DFT results

DFT-r2SCAN run on vanadium tantalum silicide VTaSi (P4/nmm, no. 129) finished: density = 9.312 g/cm³, mean distance to the nearest neighbour = 2.493 Å, lattice constant a = 3.680 Å, lattice constant c = 6.848 Å, mean distance from the V site to its 5 nearest neighbours = 2.601 Å
DFT-r2SCAN run on Ag2Br6PTl (R-3, no. 148) finished: density = 4.888 g/cm³, mean distance to the nearest neighbour = 2.726 Å, lattice constant a = 6.985 Å, lattice constant c = 22.44 Å, mean distance from the Ag site to its 6 nearest neighbours = 2.882 Å